Computed values

Compound & Symmetry & Case & Theory & dNN(V–S) at q = +1 [Å] & off-centre displacement of the V atom at charge +1 [Å] & dNN(V–S) at q = 0 [Å] & off-centre displacement of the V atom at charge 0 [Å] \\
\hline
ordered ZnSe0.25S0.75 & P-43m & vanadium on the zinc site, atomically ordered alloy & r2SCAN meta-GGA & 2.34 & 0.02 & 2.41 & 0.18 \\